First-principles data

[GGA-PBEsol] Nb2Ni4Al3Ge3 in I4/mmm, at 20 GPa: density of states within about 0.4 eV of the Fermi level = 0.333 states/eV per atom
[HSE06 hybrid DFT] AgCu5 in No. 10: density of states within about 0.4 eV of the Fermi level = 0.240 states/eV per atom
[r2SCAN meta-GGA] ZnAlCu2Mg8 in No. 89, +0.5% axial strain in the [001] direction: density of states within about 0.4 eV of the Fermi level = 0.340 states/eV per atom, energy relative to the unstrained cell = 0.146 meV/atom, uniaxial stress, positive in tension = 0.504 GPa
[r2SCAN+SOC] WTaGeSi3 in No. 99: density of states within about 0.4 eV of the Fermi level = 0.219 states/eV per atom
[AM05] Al in R-3m: density of states within about 0.4 eV of the Fermi level = 0.388 states/eV per atom
[HSE06 hybrid DFT] Ir2Nd in No. 227: density of states within about 0.4 eV of the Fermi level = 1.075 states/eV per atom, spin polarisation near the Fermi level = 68.34 %, largest spin moment on one atom = 3.446 μB
[rVV10] NbTeS in No. 10: density of states within about 0.4 eV of the Fermi level = 0.579 states/eV per atom, highest zone-centre vibration of the computed cell = 325.6 cm⁻¹, energy of mixing from NbTe2 and NbS2 in the P-3m1 structure = -8.851 meV/atom
[r2SCAN meta-GGA] V2Zn3 in P-1: density of states within about 0.4 eV of the Fermi level = 0.512 states/eV per atom, spin polarisation near the Fermi level = -13.21 %, largest spin moment on one atom = 0.520 μB
[HISS+SOC] SnNi3 in No. 139: density of states within about 0.4 eV of the Fermi level = 0.362 states/eV per atom
[r2SCAN meta-GGA] IrTiSi in No. 62: density of states within about 0.4 eV of the Fermi level = 0.609 states/eV per atom, shear modulus (Hill average) = 112.3 GPa, Young's modulus (Hill average) = 289.1 GPa, Poisson's ratio (Hill average) = 0.287, longitudinal speed of sound in a polycrystal = 6.064 km/s, transverse speed of sound in a polycrystal = 3.312 km/s
[r2SCAN meta-GGA] TaZrC2 in No. 164: density of states within about 0.4 eV of the Fermi level = 0.237 states/eV per atom
[r2SCAN meta-GGA] Pd3CdMgSi in No. 160: density of states within about 0.4 eV of the Fermi level = 0.259 states/eV per atom
[r2SCAN+SOC] Sn3Cu4Au in No. 25: density of states within about 0.4 eV of the Fermi level = 0.379 states/eV per atom
[r2SCAN meta-GGA] In2Mg3AgLa in No. 115: density of states within about 0.4 eV of the Fermi level = 0.437 states/eV per atom, highest zone-centre vibration of the computed cell = 232.7 cm⁻¹, energy of mixing from LaAgIn5 and LaAgMg5 in the P4/mmm structure = -102.4 meV/atom
[HSE06 hybrid DFT] Sn4AgIr in No. 123: density of states within about 0.4 eV of the Fermi level = 0.370 states/eV per atom, highest zone-centre vibration of the computed cell = 166.7 cm⁻¹
[r2SCAN meta-GGA] In4GaAs4N in No. 44: density of states within about 0.4 eV of the Fermi level = 0.058 states/eV per atom, highest zone-centre vibration of the computed cell = 493.9 cm⁻¹
[BEEF-vdW] GaB2N2As in No. 156: density of states within about 0.4 eV of the Fermi level = 0.184 states/eV per atom
[PBEsol+SOC] PtMn3P in No. 115: density of states within about 0.4 eV of the Fermi level = 0.820 states/eV per atom, largest spin moment on one atom = 2.959 μB, largest orbital moment on one atom, in size = 0.019 μB
[PBEsol+SOC] SnCuNi2 in No. 123: density of states within about 0.4 eV of the Fermi level = 0.515 states/eV per atom
[HSE06+D3(BJ)] tantalum diselenide (TaSe2) in No. 187, (0001)-plane biaxial strain: -3%: density of states within about 0.4 eV of the Fermi level = 0.529 states/eV per atom, energy relative to the unstrained cell = 28.39 meV/atom, mean in-plane stress, positive in tension = -7.371 GPa
[DFT-LDA] SnFe2Hf in No. 225: density of states within about 0.4 eV of the Fermi level = 0.604 states/eV per atom
[HSE06 hybrid DFT] WTa5 in No. 12: density of states within about 0.4 eV of the Fermi level = 0.901 states/eV per atom
[r2SCAN meta-GGA] NiRhSi4 in P4/mmm (remark: doubtful): density of states within about 0.4 eV of the Fermi level = 0.227 states/eV per atom
[r2SCAN+rVV10] AuMoSe4 in No. 10: density of states within about 0.4 eV of the Fermi level = 0.464 states/eV per atom